Simulation summary

* C_O close to the interface of the a-SiO$_{2}$/a-InGaZnO$_{4}$ heterostructure, model no. 2, 1.7 angstroms inside the SiO$_{2}$ (amorphous) from interface 1: HSE (remark: one site in one model; includes a wider rearrangement of the stack; an unsure charge correction; this method missed its lab check) E$_{t}$ − E$_{v}$ (+4/+1), a-InGaZnO$_{4}$ 1.97 eV